- wurtzite aluminum nitride, Ru_Al, charge -2, spin 3/2, about C3v symmetry, nucleus: Al with 4 N at 1.88 to 1.89 Å, 5.23 Å from the atom with the most spin: r2SCAN on HSE06 geometries (remark: the isotropic part lacks core polarization) ²⁷Al isotropic hyperfine coupling constant 2.35 MHz, axial part b of the aluminum-27 hyperfine interaction (A∥ = A_iso + 2b) 0.27 MHz
- theta-alumina (space group C2/m, monoclinic), Si_Al–Ga_Al pair, charge 0, spin 1/2, on the Al site with 4 O at a mean 1.77 Å and the Al site with 4 O at a mean 1.77 Å, about C1 symmetry, nucleus: Al with 6 O at 1.80 to 2.02 Å, 3.28 Å from the atom with the most spin: PBEsol on HSE06 geometries (remark: this charge is never the stable one; the isotropic part lacks core polarization) ²⁷Al isotropic hyperfine coupling constant 81.4 MHz, axial part b of the aluminum-27 hyperfine interaction (A∥ = A_iso + 2b) 3.24 MHz